Formula  Space group  Case  Method  Distance between the Si-N neighbours that the load stretches most (at 12.5% tensile strain) [Å]  Distance between the Si-N neighbours that the load stretches most (at 15% tensile strain) [Å]  Distance between the Si-N neighbours that the load stretches most (at 17.5% tensile strain) [Å]  Distance between the Si-N neighbours that the load stretches most (at 20% tensile strain) [Å]  Distance between the Si-N neighbours that the load stretches most (at 22.5% tensile strain) [Å]  Distance between the Si-N neighbours that the load stretches most (at 25% tensile strain) [Å]
Si₂N₂O (disilicon dinitride oxide)  Cmc2₁  sinoite-type structure with c < b < a, uniaxial tensile loading along [010], all other stress components relaxed to zero  r2SCAN meta-GGA  1.800  1.819  1.840  1.864  1.890  1.919